Simulation summary

With DFT-r2SCAN, we obtain for Sb5Al2P2As5 (R3m) an electronic DOS in a window of about ±0.4 eV centered on the Fermi energy of 0.258 states/eV per atom.

With DFT (LDA), we obtain for TiV2NbSe8 (Cmm2) an electronic DOS in a window of about ±0.4 eV centered on the Fermi energy of 0.716 states/eV per atom, a spin polarisation in the vicinity of the Fermi level of 2.84 % and a maximum local spin moment of 0.139 μB.

Calculations on S9 Se1 Sn4 V1 (P3m1) (under biaxial strain of +2.4% in the (0001) plane, other dimensions fixed) with PBE+D3(BJ) yield an electronic DOS in a window of about ±0.4 eV centered on the Fermi energy of 0.215 states/eV per atom, a spin polarisation in the vicinity of the Fermi level of 77.21 %, a maximum local spin moment of 1.355 μB, a strain energy of 11.13 meV per atom and a mean in-plane stress σ_∥ (positive = tensile) of 3.259 GPa.

With DFT-PBEsol, we obtain for Al2 Co1 Ta1 (Fmmm) (uniaxially strained by +0.8% along [010]) an electronic DOS in a window of about ±0.4 eV centered on the Fermi energy of 0.924 states/eV per atom, a maximum local spin moment of 1.019 μB, a strain energy of 0.645 meV per atom and a σ (uniaxial, tension positive) of 1.688 GPa.

With DFT-r2SCAN, we obtain for Ni4 Pt3 (Cm) (FM state) an electronic DOS in a window of about ±0.4 eV centered on the Fermi energy of 1.103 states/eV per atom, a spin polarisation in the vicinity of the Fermi level of -66.63 % and a maximum local spin moment of 0.944 μB.

Calculations on Hf1 O8 Si2 Ta1 (C2/m) with DFT-r2SCAN yield an electronic DOS in a window of about ±0.4 eV centered on the Fermi energy of 0.085 states/eV per atom.

With r2SCAN+rVV10, we obtain for Hf4 S2 Se3 Te3 (P3m1) (using the Ti4S2Se3Te3 cell parameters) an electronic DOS in a window of about ±0.4 eV centered on the Fermi energy of 0.416 states/eV per atom.

With PBE+D3(BJ), we obtain for Mo1 Re1 S3 Se1 (P-6m2) ((0001) biaxial strain, ε = +1%) an electronic DOS in a window of about ±0.4 eV centered on the Fermi energy of 0.428 states/eV per atom, a strain energy of 2.352 meV per atom and a mean in-plane stress σ_∥ (positive = tensile) of 1.965 GPa.

Calculations on O4 Ti1 W1 (Pmn2_1) (under biaxial strain of +2% in the (001) plane, other dimensions fixed) with DFT-r2SCAN yield an electronic DOS in a window of about ±0.4 eV centered on the Fermi energy of 0.428 states/eV per atom, a strain energy of 13.37 meV per atom and a mean in-plane stress σ_∥ (positive = tensile) of 9.909 GPa.

With DFT (LDA), we obtain for Ge5 Sb8 Si1 (Pm) (remark: doubtful) an electronic DOS in a window of about ±0.4 eV centered on the Fermi energy of 0.371 states/eV per atom.

Calculations on Nb1 O8 Ta2 Ti1 (Immm) with DFT-PBEsol yield an electronic DOS in a window of about ±0.4 eV centered on the Fermi energy of 0.519 states/eV per atom.

Calculations on KNb4O5F (P4/mmm) (+3.6% shear strain between [100] and [001]) with DFT-r2SCAN yield an electronic DOS in a window of about ±0.4 eV centered on the Fermi energy of 0.203 states/eV per atom, a strain energy of 3.141 meV per atom and a shear component of the stress tensor of 2.127 GPa.

Calculations on Ba3 Fe1 N3 (P6_3/m) (under biaxial strain of -4.5% in the (0001) plane, other dimensions fixed) with DFT-PBEsol yield an electronic DOS in a window of about ±0.4 eV centered on the Fermi energy of 0.356 states/eV per atom, a maximum local spin moment of 1.382 μB, a strain energy of 38.38 meV per atom and a mean in-plane stress σ_∥ (positive = tensile) of -7.528 GPa.

Calculations on N2 Nb1 Ta1 (Imm2) with DFT (LDA) yield an electronic DOS in a window of about ±0.4 eV centered on the Fermi energy of 0.097 states/eV per atom.

With WC, we obtain for Nb1 O8 Ti3 (P2/m) ((010) biaxial strain, ε = -0.5%) (remark: doubtful) an electronic DOS in a window of about ±0.4 eV centered on the Fermi energy of 0.326 states/eV per atom.

Calculations on Al3 Ga1 Sr1 (Cccm) with PBE+D3(BJ) yield an electronic DOS in a window of about ±0.4 eV centered on the Fermi energy of 0.259 states/eV per atom.

With DFT-PBE, we obtain for Ni1 Si4 Ti1 (P2/c) (under 5 GPa) an electronic DOS in a window of about ±0.4 eV centered on the Fermi energy of 0.343 states/eV per atom.

With DFT-r2SCAN, we obtain for Nb2 O8 Ta1 W1 (Pmmm) (using the Nb2WVO8 cell parameters) an electronic DOS in a window of about ±0.4 eV centered on the Fermi energy of 0.472 states/eV per atom.

With DFT-PBE, we obtain for T2-Mo5B2Si an electronic DOS in a window of about ±0.4 eV centered on the Fermi energy of 0.624 states/eV per atom.

Calculations on Nb1 O4 V1 (I4_1md) with revPBE yield an electronic DOS in a window of about ±0.4 eV centered on the Fermi energy of 0.369 states/eV per atom, a spin polarisation in the vicinity of the Fermi level of 88.55 % and a maximum local spin moment of 1.630 μB.

With vdW-DF, we obtain for ScB7N8 (Imm2) an electronic DOS in a window of about ±0.4 eV centered on the Fermi energy of 0.104 states/eV per atom.

Calculations on MnVO4 (Pmn21) (+4.5% shear strain between [100] and [001]) with DFT-PBE yield an electronic DOS in a window of about ±0.4 eV centered on the Fermi energy of 0.336 states/eV per atom, a spin polarisation in the vicinity of the Fermi level of 66.83 %, a maximum local spin moment of 2.470 μB, a strain energy of 3.042 meV per atom and a shear component of the stress tensor of 2.445 GPa.

Calculations on Ag3 Ir3 Mo2 W4 (Pm) ((001) biaxial strain, ε = -1%) with DFT-PBEsol yield an electronic DOS in a window of about ±0.4 eV centered on the Fermi energy of 0.627 states/eV per atom, a strain energy of 5.251 meV per atom and a mean in-plane stress σ_∥ (positive = tensile) of -5.393 GPa.

With r2SCAN+rVV10, we obtain for Mo3 S4 Se4 Ti1 (Pmm2) ((010) biaxial strain, ε = +2%) (remark: doubtful: the average over energy may be far from the value at the Fermi level itself, and can even change the other way) an electronic DOS in a window of about ±0.4 eV centered on the Fermi energy of 0.294 states/eV per atom.

With AM05, we obtain for Nb1 Ni8 Ta3 (P3m1) (shear strain of +3% between the [0001] and [1-100] directions) an electronic DOS in a window of about ±0.4 eV centered on the Fermi energy of 1.273 states/eV per atom.

Calculations on Al4 W1 (Cm) (uniaxially strained by +1% along [001]) with DFT-r2SCAN (remark: doubtful) yield an electronic DOS in a window of about ±0.4 eV centered on the Fermi energy of 0.259 states/eV per atom.

Calculations on Ti4Ir7Co (C2/m) with DFT-r2SCAN yield an electronic DOS in a window of about ±0.4 eV centered on the Fermi energy of 1.180 states/eV per atom.

Calculations on Ge2 Si7 Sn7 (P3m1) with r2SCAN+rVV10 yield an electronic DOS in a window of about ±0.4 eV centered on the Fermi energy of 0.140 states/eV per atom.

Calculations on As2 Cd1 Ge1 (Amm2) with DFT-r2SCAN yield an electronic DOS in a window of about ±0.4 eV centered on the Fermi energy of 0.260 states/eV per atom.

Calculations on B1 Co1 Mo1 (Pnma) ((010) biaxial strain, ε = -0.5%) with DFT-PBE yield an electronic DOS in a window of about ±0.4 eV centered on the Fermi energy of 0.553 states/eV per atom, a strain energy of 0.778 meV per atom and a mean in-plane stress σ_∥ (positive = tensile) of -2.456 GPa.

With DFT-PBE, we obtain for C1 Ir1 S4 (P2_1/c) (uniaxially strained by -0.75% along [100]) an electronic DOS in a window of about ±0.4 eV centered on the Fermi energy of 0.133 states/eV per atom.

With PW91, we obtain for O8 Ti3 W1 (C222) (remark: doubtful: the average over energy may be far from the value at the Fermi level itself, and can even change the other way) an electronic DOS in a window of about ±0.4 eV centered on the Fermi energy of 0.480 states/eV per atom and a spin polarisation in the vicinity of the Fermi level of 47.16 %.